Computed values

1. α-LiAlO2 [R-3m]: derived from r2SCAN and from diffusion Monte Carlo on cohesion (with LDA's fixed nodes) cohesive energy per volume by diffusion Monte Carlo 0.710 eV/Å³
2. LiBO2 [Pna2_1, no. 33]: derived from r2SCAN and from diffusion Monte Carlo on cohesion (with LDA's fixed nodes) cohesive energy per volume by diffusion Monte Carlo 0.830 eV/Å³
3. lithium scandium oxide (LiScO2) [I4_1/amd, no. 141]: derived from r2SCAN and from diffusion Monte Carlo on cohesion (with LDA's fixed nodes) cohesive energy per volume by diffusion Monte Carlo 0.595 eV/Å³